Simulation summary

Task: estimate the PBEsol on HSE06 geometries result for C on O's site next to a vacancy of O in monoclinic ZrO2 (space group P21/c) (charge +1, spin 1/2, on the O site with 4 Zr at a mean 2.21 Å and the O site with 3 Zr at a mean 2.09 Å, about C1 symmetry, nucleus: Zr with 5 O at 2.05 to 2.18 Å and 1 C at 2.18 Å, 2.18 Å from the atom with the most spin) (remark: this charge is never the stable one; the isotropic part is numerically unsure by about 3 MHz; the isotropic part lacks core polarization).
Answer: a<sub>iso</sub>(⁹¹Zr) -12.5 MHz